First-principles data

Formula & Symmetry & Theory & Result \\
\hline
tetragonal Rh$_{2}$CuO$_{4}$ & - & r²SCAN & bulk modulus 176 GPa \\
Y$_{3}$SbAs$_{2}$ & Immm, #71 & r²SCAN+rVV10 & states at Fermi level with spin-orbit coupling 0.10 per eV per atom \\